DFT results

[r²SCAN] CeAg₂Ge₂ [I4/mmm]: mean interband ε2 from 800 to 2500 nm = 31